Ca2SnS4 [Pnma]
functional: r2SCAN+rVV10
average net Bader charge per Ca atom: 1.55 e
average net Bader charge per Sn atom: 1.61 e
average net Bader charge per S atom: -1.17 e

YScPt4Si2 [Amm2]
functional: DFT-r2SCAN
average net Bader charge per Y atom: 1.78 e
average net Bader charge per Sc atom: 1.71 e
average net Bader charge per Pt atom: -1.25 e
average net Bader charge per Si atom: 0.76 e

triclinic C₁₅H₁₂N₂O₂ [P-1]
functional: r2SCAN+rVV10
average net Bader charge per C atom: 0.28 e
average net Bader charge per H atom: 0.07 e
average net Bader charge per O atom: -1.21 e
average net Bader charge per N atom: -1.29 e

orthorhombic MnMoNi₂P₄ [Pmm2]
functional: DFT-r2SCAN
average net Bader charge per Mo atom: 0.91 e
average net Bader charge per Mn atom: 0.76 e
average net Bader charge per Ni atom: 0.22 e
average net Bader charge per P atom: -0.53 e